First-principles data

We ran DFT (r2SCAN) on a neutral missing Lu atom in RuLuNaH$_{6}$ (F$\bar{4}$3m, cubic) (36-atom host supercell) and found that its average outward breathing displacement of the defect's nearest neighbours is 0.232 angstrom and its max. displacement of host atoms is 0.235 angstrom.
We ran DFT (r2SCAN) on NbTa$_{3}$C$_{4}$ (Fmm2, orthorhombic) and found that its unit-cell edge length a is 5.726 angstrom, its lattice parameter b is 6.097 angstrom, its c-axis lattice parameter is 10.56 angstrom, its crystallographic density D$_{x}$ is 12.32 g/cm^3, its average nearest-neighbor distance is 2.265 angstrom and its average bond length from Ta to its 6 closest atoms is 2.267 angstrom.
When a neutral Mo-on-Co antisite (site 1 of 6) in Co$_{12}$Mo$_{2}$WNb (Imm2, orthorhombic) (32-atom host supercell) is calculated with DFT (r2SCAN), the average outward breathing displacement of the defect's nearest neighbours is 0.051 angstrom and the max. displacement of host atoms is 0.114 angstrom.
We ran r²SCAN+D3(BJ) on CdSrRb$_{2}$As$_{2}$ (P$\bar{4}$m2, tetragonal) and found that its computed largest E$_{g}$ near the Fermi energy is 0.923 eV and its computed HOMO-LUMO energy gap ΔE$_{HL}$ is 0.923 eV.
When a S dopant on a Se site in ZrAg$_{3}$KSe$_{4}$ (P$\bar{4}$3m, cubic) (sublattice concentration 1/16) is calculated with DFT-PBEsol, the substitution energy is -0.3 eV.
We ran DFT (r2SCAN) on Pt$_{3}$RhCa$_{2}$Si$_{4}$ (C222, orthorhombic) and found that its D(E) averaged from about 0.4 eV below to about 0.4 eV above E$_{F}$ is 0.366 states/eV per atom.
When a Co dopant on a Rh site in Al$_{4}$RhYGe$_{2}$ (R$\bar{3}$m, rhombohedral) (sublattice concentration 1/4) is calculated with r²SCAN+rVV10, the substitution energy is 1.5 eV.
We ran r²SCAN+SOC on Se substituting for Te (site 1 of 4) in Zr2TaNbTe8 (P-3m1) (1 in 24) and found that its D(E) averaged from about 0.4 eV below to about 0.4 eV above E$_{F}$ is 0.482 states/eV per atom.
When a Ge dopant on a Si site in Zr$_{3}$SiN (Cmcm, orthorhombic) (sublattice concentration 1/6) is calculated with DFT-PBEsol, the substitution energy is 0.0 eV.
We ran r²SCAN+rVV10 on a Te dopant on a Se site (site 2 of 3) in Pt$_{2}$HfS$_{3}$Se$_{3}$ (P3m1, trigonal) (sublattice concentration 1/12) and found that its substitution energy is 1.0 eV.
When a vacancy-ordered double perovskite cesium tin(IV) bromide(111) slab (Fm$\bar{3}$m, cubic) (18.7 Å thick film) is calculated with DFT-PBEsol, the surface energy per unit area is 0.1 J/m².
When a SnIn$_{5}$Ag$_{2}$(010) slab (Cm, monoclinic) (4.8 Å thick film) is calculated with DFT-PBEsol, the average nearest-neighbor distance is 2.906 angstrom, the film thickness (nucleus to nucleus) is 3.431 angstrom and the minimum nearest-neighbour distance is 2.748 angstrom.
We ran TASK on Co2B2O5 (P-1) and found that its largest single-site spin moment (m$_{max}$) is 2.746 Bohr magnetons.
We ran rVV10 on a Mn dopant on an In site (site 2 of 2) in γ-indium(II) selenide (sublattice concentration 1/14) (remark: doubtful: the moment doesn't fit the electron count, so bands are partly filled on this k-mesh) and found that its net μ$_{spin}$ per cell is 4.25 Bohr magnetons and its largest single-site spin moment (m$_{max}$) is 3.907 Bohr magnetons.
When VTiGe (P4/nmm, tetragonal) is calculated with BLYP, the D(E) averaged from about 0.2 eV below to about 0.2 eV above E$_{F}$ is 0.611 states/eV per atom.
We ran MACE-MPA-0 (machine-learned potential) on In2Te (C2/m) and found that its average volume per atom is 32 Å³/atom.
We ran hybrid DFT (HSE06) on a Cu$_{2}$CsCl$_{2}$I(100) slab (P2$_{1}$/m, monoclinic) (14.1 Å thick film) and found that its electron affinity (EA) is 1.9 eV.
We ran hybrid DFT (HSE06) on a neutral Au-on-Pd antisite in ZnAuPdSc (F$\bar{4}$3m, cubic) (32-atom cell, chemical potentials of the pure elements) (remark: doubtful: it includes the strain energy of another functional's geometry) and found that its energy of formation is 0.6 eV.
We ran DFT (r2SCAN) on a CuPtMg$_{4}$(100) slab (I422, tetragonal) (9.6 Å thick film) and found that its D(E) averaged from about 0.2 eV below to about 0.2 eV above E$_{F}$ is 0.414 states/eV per atom.
When an In$_{3}$N$_{2}$P(100) slab (Imm2, orthorhombic) (5.6 Å thick film) is calculated with DFT (r2SCAN), the average nearest-neighbor distance is 2.173 angstrom, the film thickness (nucleus to nucleus) is 4.631 angstrom and the minimum nearest-neighbour distance is 2.066 angstrom.
We ran DFT (r2SCAN) on a Ni$_{2}$LaBaAs$_{2}$(11$\bar{2}$0) slab (P$\bar{3}$m1, trigonal) (6.2 Å thick film) and found that its work function Φ is 3.3 eV.
We ran DFT-PBEsol on CdZnN$_{12}$ (P1, triclinic) and found that its directionally averaged hole effective mass (harmonic mean) is 3.016 m_e.
When Hg substituting for Al in FeCoAl2 (P4/mmm) (under +2.25% of biaxial strain in the (001) plane, 5% Hg) is calculated with DFT-PBEsol, the unit-cell edge length a is 2.894 angstrom, the c-axis lattice parameter is 5.625 angstrom, the mean distance between the dopant and its 14 nearest neighbours is 2.699 angstrom and the relative variation of the volume per atom is 0.881 %.
When Zn$_{4}$CuIr$_{3}$ (I4/mmm, tetragonal) is calculated with DFT-PBEsol, the heat of formation is -0.1 eV atom⁻¹.